First-principles data

At the LDA level, MnFeGe2 in P21 (uniaxial [100] strain of +1.6%, laterally clamped) shows an average DOS within approximately ±0.2 eV of the Fermi level of 0.850 states/eV per atom, a spin polarization near the Fermi level of -52.59 % and a largest atomic spin magnetic moment of 1.891 μB.
At the GGA-PBE level, PtCuAl in F-43m shows an average DOS within approximately ±0.2 eV of the Fermi level of 0.421 states/eV per atom and a ⟨vF⟩ of 8.774 10⁵ m/s.
At the GGA-PBEsol level, TiAs in P63/mmc shows an average DOS within approximately ±0.2 eV of the Fermi level of 0.460 states/eV per atom.
According to r²SCAN, CsTiOSe in Pmm2 (with the lattice vectors of RbTiOSe) has an average DOS within approximately ±0.2 eV of the Fermi level of 0.155 states/eV per atom, a ⟨vF⟩ of 1.620 10⁵ m/s, a spin polarization near the Fermi level of 88.13 % and a largest atomic spin magnetic moment of 0.824 μB.
At the GGA-PBEsol level, L10 MnGa in P4/mmm (+1% (001) biaxial strain) shows an average DOS within approximately ±0.2 eV of the Fermi level of 0.466 states/eV per atom, a ⟨vF⟩ of 5.158 10⁵ m/s, a spin polarization near the Fermi level of -29.46 %, a largest atomic spin magnetic moment of 2.372 μB, a ΔE vs. the undeformed cell of 1.771 meV per atom and an average in-plane normal stress (+ tensile, − compressive) of 2.142 GPa.
At the GGA-PBE level, PdO in P42/mmc (with the lattice vectors of NiO) shows an average DOS within approximately ±0.2 eV of the Fermi level of 0.090 states/eV per atom.
At the SCAN level, anti-CdI2-type Ti2O (-3% (0001) biaxial strain) shows an average DOS within approximately ±0.2 eV of the Fermi level of 0.348 states/eV per atom.
At the GGA-PBEsol level, TiHfSi in P63/mmc (+2.4% (0001) biaxial strain) (remark: doubtful) shows an average DOS within approximately ±0.2 eV of the Fermi level of 0.394 states/eV per atom.